* orthorhombic SrSn4 in Cmcm, (150)-oriented surface: r2SCAN meta-GGA work function φ 3.66 eV
* tetragonal Fe4CoSi in P4/mmm, (103)-oriented surface: r2SCAN meta-GGA work function φ 4.75 eV
* orthorhombic Sr2Rh5B4 in Fmmm, (133)-oriented surface: r2SCAN meta-GGA work function φ 3.44 eV
* tetragonal VMo4Si3 in I4/mcm, (321)-oriented surface: r2SCAN meta-GGA work function φ 4.39 eV
* Ti3C2 MXene in P6_3/mmc, (0001)-oriented surface: r2SCAN meta-GGA work function φ 4.71 eV
* orthorhombic ZrCoSi in Pnma, (210)-oriented surface: r2SCAN meta-GGA work function φ 4.22 eV
* tetragonal Sc2AgSi2 in P4/mbm, (201)-oriented surface: GGA-PBEsol work function φ 4.13 eV
* tetragonal TaNi4P2 in P4_2/mnm, (111)-oriented surface, non-spin-polarized: r2SCAN meta-GGA work function φ 4.65 eV
* SrNiGe2 in Cmcm, (131) surface, no spin: r2SCAN meta-GGA work function φ 3.54 eV
* tetragonal V5Ge3 in I4/mcm, (112)-oriented surface: r2SCAN meta-GGA work function φ 3.99 eV
* orthorhombic Sc3CuSi2 in Pnma, (102)-oriented surface: r²SCAN+rVV10 work function φ 3.16 eV
* monoclinic Sr2RhHfO6 in C2/m, (31-1)-oriented surface: r2SCAN meta-GGA work function φ 5.13 eV
* MnP-type PtGe, (210)-oriented surface: r²SCAN+rVV10 work function φ 5.06 eV
* cubic PbPtTe in P2_13, (100)-oriented surface: r2SCAN meta-GGA work function φ 4.45 eV
* C54-TiSi2, (111)-oriented surface: r2SCAN meta-GGA work function φ 4.52 eV; vs lab value: TiSi2 (Fddd): work function 3.95 eV
* trigonal As3TeSe2 in P-3m1, (0001)-oriented surface: r²SCAN+rVV10 work function φ 4.07 eV